Simulation summary

PuPO (space group Cmcm, no. 63) was studied in HSE06, where its calculated VBM–CBM gap equals 0.00 eV.
Within r2SCAN+U, Fr₅PuO₆ (space group C2/m, no. 12) is found to have a calculated VBM–CBM gap of 2.36 eV.